{"formula": "AlCuTi", "sg": "Cmcm", "case": "NM calculation", "xc": "r²SCAN", "bulk modulus B0 [GPa]": 139}